Simulation summary

At the r²SCAN level, Al$_{10}$Cr$_{2}$Mg [Cmcm, No. 63] shows a magnetic moment of 0.39 μB per atom.
At the r²SCAN level, La3Zn4In2 [C2/m] shows a magnetic moment of 0.13 μB per atom.
At the r²SCAN level, CoGe [C2/m, No. 12] shows a magnetic moment of 0.00 μB per atom.
According to r²SCAN, Cu$_{2}$CoY$_{3}$ [Pnma, No. 62] has a magnetic moment of 0.00 μB per atom.
According to r2SCAN+U, Na2MgCrF7 [Imma] has a magnetic moment of 0.27 μB per atom.
At the r2SCAN+rVV10 level, VNp$_{2}$K$_{2}$S$_{6}$ [C2/m, No. 12] shows a magnetic moment of 0.82 μB per atom.
At the r2SCAN+U level, KFeCr$_{2}$O$_{9}$ [P2$_{1}$/m, No. 11] shows a magnetic moment of 0.38 μB per atom.
According to r²SCAN, Sc5Se4 [I4/m] has a magnetic moment of 0.00 μB per atom.
At the r2SCAN+U level, CrBiSr$_{2}$O$_{6}$ [C2/m, No. 12] shows a magnetic moment of 0.30 μB per atom.
According to r2SCAN+rVV10, FeLa$_{2}$C [Immm, No. 71] has a magnetic moment of 0.00 μB per atom.
At the r²SCAN level, WCr3B2 [Fmm2] shows a magnetic moment of 0.00 μB per atom.
According to r²SCAN, Ga$_{2}$Ir$_{3}$Ni$_{3}$ [Pmmm, No. 47] has a magnetic moment of 0.00 μB per atom.
At the r²SCAN level, Ir$_{3}$Co$_{5}$La$_{16}$ [Cm, No. 8] shows a magnetic moment of 0.08 μB per atom.
According to r2SCAN+U, Na2VOF4 [C2/c] has a magnetic moment of 0.12 μB per atom.
According to r²SCAN, LaY6Sc [P4/mmm] has a magnetic moment of 0.00 μB per atom.
At the r²SCAN level, RhMnTi$_{4}$ [P4/mmm, No. 123] shows a magnetic moment of 0.00 μB per atom.
At the r²SCAN level, Ga$_{2}$Ni$_{6}$N [P4/mmm, No. 123] shows a magnetic moment of 0.03 μB per atom.
At the r²SCAN level, Y2CuSn [P21/m] shows a magnetic moment of 0.22 μB per atom.
At the r2SCAN+U+rVV10 level, MnPb$_{2}$KBr$_{8}$ [P2/m, No. 10] shows a magnetic moment of 0.00 μB per atom.
At the r²SCAN level, TiTa4Nb3 [Pmmm] shows a magnetic moment of 0.00 μB per atom.
At the r2SCAN+U+rVV10 level, LiTl3Mn2Br9 [P-3m1] shows a magnetic moment of 0.60 μB per atom.
According to r²SCAN, ordered Zr$_{1.5}$Ti$_{0.5}$Ga [Cmmm, No. 65] has a magnetic moment of 0.00 μB per atom.
At the r²SCAN level, OsYLi$_{4}$O$_{6}$ [C2, No. 5] shows a magnetic moment of 0.00 μB per atom.
At the r²SCAN level, AgPt$_{3}$Ni$_{2}$ [P$\bar{3}$m1, No. 164] shows a magnetic moment of 0.44 μB per atom.
At the r²SCAN level, SnEuSbO$_{6}$ [P312, No. 149] shows a magnetic moment of 0.67 μB per atom.
According to r2SCAN+U, Mn$_{2}$Sr$_{3}$O$_{8}$ [R$\bar{3}$m, No. 166] has a magnetic moment of 0.00 μB per atom.
At the r²SCAN level, FeMgAs [P4/nmm, No. 129] shows a magnetic moment of 0.00 μB per atom.
According to r2SCAN+U, CsTl2NpCl6 [P21/c] has a magnetic moment of 0.40 μB per atom.
According to r²SCAN, BiMg2HfO6 [R3] has a magnetic moment of 0.10 μB per atom.
According to r²SCAN, CrMgON [P4/mmm, No. 123] has a magnetic moment of 0.00 μB per atom.
According to r2SCAN+U, MoCr$_{3}$La$_{2}$Sr$_{2}$O$_{12}$ [C2/m, No. 12] has a magnetic moment of 0.10 μB per atom.
At the r2SCAN+U+rVV10 level, CsYCoCl6 [C2] shows a magnetic moment of 0.33 μB per atom.